Computed values

D022 NbAl3 [I4/mmm] by PET-OMAD-S (machine-learned potential) => relative energy vs. the Pm-3m polymorph -167.4 meV atom⁻¹
hcp silicon [P63/mmc] by DFT (r2SCAN) (remark: doubtful: it includes the strain energy of another functional's geometry) => relative energy vs. the Pm-3m polymorph 230.8 meV atom⁻¹
lanthanum antimonide [P63/mmc] by hybrid DFT (HSE06) (remark: doubtful: it includes the strain energy of another functional's geometry) => relative energy vs. the Pm-3m polymorph -75.32 meV atom⁻¹
HfPbS3 [Pnma] by AM05 (remark: doubtful: it includes the strain energy of another functional's geometry) => relative energy vs. the Pm-3m polymorph -208.5 meV atom⁻¹